Computed values

We ran r²SCAN on a free-standing 1.02 nm thick (100) film of Al3Sc (Pm-3m) (5 atomic layers, both faces Al-terminated, with 6 H atoms/nm² adsorbed in an ordered layer on the top face) and found that its geometry-optimised interlayer separation (layers 1 and 2 from the top) is 2.043 Å, its geometry-optimised interlayer separation (layers 2 and 3 from the top) is 2.037 Å and its geometry-optimised interlayer separation (layers 3 and 4 from the top) is 2.065 Å.
We ran optB88-vdW//rev-vdW-DF2 on CH3CC adspecies on the Si-terminated (011) surface of PtSi (cell axes b < a < c) (remark: the same calculation in rev-vdW-DF2 missed its lab check) and found that its ΔEf [CH4(g)/H2(g) reference] is 3.64 eV.
When (311) cleavage of magnesia (No. 225) (cut between atomic planes 0.63 Å apart, with O outermost on one side and Mg on the other) is calculated with r²SCAN, the traction at a rigid opening displacement of 0.15 Å is 20.7 GPa, the traction at a rigid opening displacement of 0.3 Å is 32.2 GPa, the traction at a rigid opening displacement of 0.45 Å is 38.5 GPa, the traction at a rigid opening displacement of 0.6 Å is 41.4 GPa, the traction at a rigid opening displacement of 0.8 Å is 42.3 GPa and the traction at a rigid opening displacement of 1.05 Å is 40.7 GPa.
We ran optB86b-vdW on r2SCAN geometries on a substitutional cobalt dopant (Co(Os)) in osmium (No. 194) (remark: not checked against measurements) and found that its Co defect formation energy (reference: elemental bulk Co) is 0.44 eV.
When splitting of CH2NC* into CH2* + CN* on the mixed nickel/silicon-terminated NiSi(111) surface is calculated with RPBE//rev-vdW-DF2 (remark: the surface itself rearranges), the energy barrier for the surface reaction from the adsorbed initial state is 1.52 eV.
When Cl adatom layer on CoAl(110) terminated by both Al and Co atoms (0.91 nm² cell) is calculated with optB88-vdW//rev-vdW-DF2 (remark: not checked against measurements), the adsorbate formation energy averaged over the layer, 9.9 nm⁻², with the chemical potential set by Cl2(g) is -1.95 eV.
We ran RPBE//r2SCAN+rVV10 on the reaction SiH4(g) + Cl* → SiH3* + HCl(g) (exchange with a surface group; the two bonds swap partners) at a surface Ge atom next to Si on Si(001)-(2×1):Cl (2.36 nm² cell) (remark: not checked against measurements; other bonds change too) and found that its overall reaction energy, from separated reactants to separated products is 0.34 eV and its reaction energy excluding product desorption (separated reactants to adsorbed products) is 1.23 eV.
We ran ωB97X-D3(BJ) on BCl3 + SiH4 → BCl2SiH3 + HCl (silylation, gas phase) and found that its length of the first reactant's boron–chlorine bond undergoing reaction is 1.74 Å, its MBO(B–Cl) for the reacting bond in the first reactant is 1.33, its first reactant's Hirshfeld charge on boron is 0.16 e, its d(H–Si) of the reacting bond in the second reactant is 1.48 Å and its BO_Mayer(H–Si) of the reacting bond in reactant 2 is 0.96.
When the reaction ZrH3* + F* + SiH4(g) → ZrH4* + SiH3F(g) at a top Zr atom (originally bonded to 6 F) on (100) crystal plane of beta-phase ZrF4, as a surface (1.54 nm² cell) is calculated with ωB97M-V//r2SCAN+rVV10 (remark: not checked against measurements), the reaction energy of ligand uptake is 0.99 eV.
When bulk SiGe (F-43m) in which 1.56% of the silicon sites are occupied by gallium (impurity density 3.7×10²⁰ cm⁻³) (ordered alloy, periodic array of neutral dopants, at the undoped r2SCAN lattice, no spin-orbit coupling) is calculated with LAK on r2SCAN geometries (remark: not checked against measurements), the E_VBM − EF (pristine host, rigid bands, equal hole concentration) is 0.187 eV and the density of states at the Fermi energy for a rigid-band model of the pristine host with equal hole density is 3.1e+21 per eV per cm³.
We ran PBE0-D3(BJ)//ωB97X-D3(BJ) on the gas-phase dissociative ionization e⁻ + GaMe(Me-amd) → Ga(Me-amd) + CH3⁺ + 2 e⁻ (Me-amd: N,N'-dimethylacetamidinato) (remark: not checked against measurements) and found that its thermochemical threshold Eth(0 K) is 11.31 eV.
We ran ωB97M-V//ωB97X-D3(BJ) on the gas-phase dissociative ionization e⁻ + Mo(OMe)4 → Mo(OMe)3 + OCH3⁺ (rearranged) + 2 e⁻ (remark: not checked against measurements; a ground state's spin is unsure) and found that its thermochemical threshold Eth(0 K) is 10.32 eV.
We ran PBE0-D3(BJ) on gaseous La(dmap)3 (dmap: 1-dimethylamino-2-propoxo) and found that its permanent electric dipole moment is 2.90 D, its HOMO eigenvalue is -6.06 eV, its calculated E_gap (HOMO-LUMO) is 5.72 eV, its zero-point energy (ZPE) is 1350.2 kJ/mol, its standard molar entropy at 298 K is 775 J/(mol K) and its harmonic wavenumber of the strongest infrared band is 2982 1/cm.
When antipolar Pbca Hf0.5Zr0.5O2 co-doped with 6.25% Y on the cation sublattice and 3.12% F on the anion sublattice (stress-free, one quasi-random Hf15Zr15Y2O62F2 cell) is calculated with r²SCAN (remark: not checked against measurements), the energy above the polar orthorhombic phase (Pca2_1) is -10.7 meV per formula unit.
We ran r²SCAN on silver at the tantalum position (Ag(Ta)) in ditantalum nitride (No. 162) (remark: not checked against measurements) and found that its Ag impurity formation energy, referenced to bulk Ag and bulk Ta is 3.38 eV.
We ran LAK on r2SCAN geometries on a Ga atom (bonded to 5 O at 1.87 to 2.14 Å) in low-density a-InGaZnO4 (ρ = 5.53 g/cm³) (defect-free, quenched sample 7) (remark: such values missed their lab check; a learned potential made the glass) and found that its ⁷¹Ga quadrupole coupling C_Q (eQV_zz/h) is -18.9 MHz.
We ran RPBE on rescaled r2SCAN geometries on H migration by the interstitial mechanism in Nb2N (P-31m) (remark: not checked against measurements; reaching this path from the most stable site may cost more) and found that its activation energy for migration in the (001) plane neglecting zero-point energy is 0.51 eV and its migration energy Em within the (001) plane including r2SCAN ZPE is 0.58 eV.
When the wet-etch step in which aqueous HF and H3O⁺ together break the Si-O bond of SiH2(OSiH3)-OSiH3 (a cluster representing HSQ) (3 further explicit waters, etchant at 1 mol/L, its parts already together, associative path) is calculated with ωB97M-V/SMD//B3LYP-D4 (remark: this method missed its lab check), the ΔG‡ at 25 °C (maximum rise in G from the reactants or any prior minimum) is 65.6 kJ/mol and the log₁₀(k_TST/s⁻¹) per bond (25 °C, [preassociated etchant] = 1 M) is 1.3.
When an interstitial hydrogen atom (H(i)) in zinc blende gallium(III) arsenide (charge 0, spin 1/2, about C3v symmetry, nucleus: As with 4 Ga at 2.43 to 2.46 Å, 3.63 Å from the atom with the most spin, mean of 3 alike) is calculated with HSE (remark: this charge is never the stable one), the quadrupole coupling constant e²qQ/h of ⁷⁵As is -13.3 MHz, the EFG asymmetry (Vxx − Vyy)/Vzz is 0.11, the Voronoi atomic spin population ρ is 0.013 electrons, the s-orbital spin population in the atom's PAW sphere is 0.002 electrons and the atomic d spin population ρd (PAW sphere) is 0.001 electrons.
We ran rev-vdW-DF2 on the CCCCC_ad → CCCC_ad + Cad step on the Si-terminated IrSi(011) slab (bulk cell with b < a < c) (remark: this method missed its lab check) and found that its energy barrier for the surface reaction from the adsorbed initial state is 1.45 eV.
We ran GGA-PBEsol on antipolar orthorhombic (Pbca) ZrO2 with Y on 6.25% of the cation sites and Nb on 6.25% of the cation sites (stress-free, one quasi-random Zr28Y2Nb2O64 cell) (remark: not checked against measurements) and found that its energy above the polar orthorhombic phase (Pca2_1) is -10.2 meV per formula unit.
We ran r2SCAN + dilute-defect thermodynamics on an aluminum vacancy (V(Al)) in AlCu (No. 12) (site of multiplicity 4 and symmetry m, lowest such form found, cell with β = 125°) (remark: this method missed its lab check on diffusion in compounds) and found that its Arrhenius formation energy at 300 °C at exact stoichiometry is 1.41 eV, its Arrhenius formation energy at 300 °C in Al-rich material (0.2 at.% excess Al) is 1.67 eV and its Arrhenius formation energy at 300 °C in Cu-rich material (0.2 at.% excess Cu) is 1.19 eV.
We ran optB88-vdW//rev-vdW-DF2 on the reaction 3 Ir(CH2CHCH2)3(g) + 5/3 Si3H8(g) → Ir3Si5(s) + 9 CH3CHCH2(g) + 13/6 H2(g) (remark: this method missed its lab check, putting depositions too far uphill) and found that its ΔE_elec of reaction is -12.35 eV, its reaction Gibbs energy at 200 °C with all gaseous species at partial pressures of 1 bar is -16.74 eV, its reaction Gibbs energy at 300 °C with all gaseous species at partial pressures of 1 bar is -17.72 eV and its reaction Gibbs energy at 400 °C with all gaseous species at partial pressures of 1 bar is -18.68 eV.
When the Σ17 [1-10](223) STGB of an fcc copper bicrystal is calculated with GGA-PBEsol (remark: not checked against measurements; may depend on the cell's size), the W_sep is 2.92 J/m^2.
When an In atom (bonded to 6 O; 2.53 Å from the defect) at interstitial H (charge -1; as a hydroxyl; nearest metals Ga at 2.4 Å, In at 2.5 Å, Ga at 2.8 Å, Ga at 2.9 Å and In at 3.0 Å) in a-InGaZnO (In:Ga:Zn = 1:2:1) is calculated with HSE06 on r2SCAN geometries (remark: such values missed their lab check, which had only other elements; a learned potential made the glass; it may ionize in a larger cell; metals trap two of the electrons, and in HSE06 such forms are almost never as stable as charge +1; includes a lasting rearrangement of the glass), the indium-115 quadrupolar coupling C_Q is -142 MHz.
When a Ta atom (in Cl4Ta; bonded to 4 Cl, and to Si of the surface) of reacted TaCl5 (split into Cl4Ta (on Si) and Cl (on Si)) on bare Si(100), with buckled dimers (p(2×2)) (coverage 0.85 per nm²) is calculated with PBEsol ΔSCF on r2SCAN+rVV10 geometries (remark: its lab check passed, but had no case like this; its calibration, in a metal, may not carry over; other products may be lower; less sure, as electrons probably drifted into a level that the hole pulls down; less sure for a transition metal in a compound), the Ta 4f7/2 binding energy (referenced to the vacuum level of the adsorbate-free surface, calibrated to one measured line) is 29.66 eV.
When the gas-phase abstraction Ir(acac)(cod) + H → Ir(cyclo[CH2CH2CHCHCH2CHCHCH])(acac) + H2 (acac: acetylacetonate, cod: 1,5-cyclooctadiene) is calculated with ωB97M-V//ωB97X-D3(BJ) (remark: this method missed its lab check on transition metals' reaction enthalpies), the 298 K reaction enthalpy is -49.4 kJ/mol, the Gibbs free energy of reaction at 100 °C and 1 bar is -61.3 kJ/mol, the Gibbs free energy of reaction at 200 °C and 1 bar is -64.8 kJ/mol, the Gibbs free energy of reaction at 300 °C and 1 bar is -68.4 kJ/mol and the Gibbs free energy of reaction at 400 °C and 1 bar is -72.1 kJ/mol.
We ran PBE0-D3(BJ)//ωB97X-D3(BJ) on the gas-phase dissociative ionization e⁻ + RuCp(SiH3)(CO) → Ru(SiH3)(CO) + Cp⁺ + 2 e⁻ (remark: not checked against measurements) and found that its thermochemical threshold Eth(0 K) is 12.40 eV.
We ran PBEsol ΔSCF on r2SCAN+rVV10 geometries on an O atom (in O2S; bonded to S, and to Si of the surface; accepting an H bond from O) of reacted SO2 (inserted into a surface Si-O bond) on amorphous SiO2 surface at a coverage of 4.1 OH per nm² (coverage 0.69 per nm²) (remark: not checked against measurements; one small patch, and a learned potential made the glass; the surface is metastable, as it has a lower form; other products may be lower) and found that its O 1s binding energy shift relative to O bonded to S in gas-phase SO2 is -0.96 eV.
We ran HSE on rhenium at the silicon position (Re(Si)) in beta-silicon nitride (net spin 0 μB at charge -1 and 1 μB at charge -2, in a metastable form at charge -2) (remark: one charge is never the lowest (negative U)) and found that its generalized coordinate change ΔQ, charge states -1/-2 is 3.38 amu^½ Å and its largest atom displacement on changing charge state, -1/-2 is 0.23 Å.
When the reaction W(CO)(N2)(g) → W(CO)(g) + N2(g) is calculated with CCSD(T)//ωB97X-D3(BJ) (remark: not checked against measurements; a ground state's spin is unsure), the BDE(0 K) is 0.73 eV.
We ran r2SCAN+rVV10 on a free-standing (001) film of 6 cation layers cut from polar orthorhombic (Pca21) HfO2 (polar axis c, with 1 HCl taken up on each face per 26 Å² cell, faces named by its polarization as cut) (remark: not checked against measurements; the film left that phase as it relaxed, and what it became depends on the search) and found that its avg. O bond length (O CN = 4, positive polar face) is 2.19 Å, its average Bader charge of O_4c on the P+ surface is -1.35 e, its d_avg(OH–cation) for 2-fold coordination at the positive polar surface is 2.13 Å and its Bader charge averaged over OH species bonded to 2 cations at the surface with positive bound charge is -0.70 e.